Calculated properties

formula	case	theory	local spin population from Voronoi analysis [electrons]
diamond cubic Si	(N_i + Ge_Si) complex, charge 0, spin 1/2, about Cs symmetry, nucleus: Si with 4 Si at 2.36 to 2.45 Å, 5.67 Å from the atom with the most spin	r2SCAN on HSE06 geometries	0.061